Computed values

| compound | space group | method | remark | E_mix (ref. In3Ga3P5As and In3Al3P5As, both Cm) [meV atom⁻¹] |
|---|---|---|---|---|
| triclinic GaAl2In3P5As | P1, no. 1 | LDA | doubtful: it includes the strain energy of another functional's geometry | 1.160 |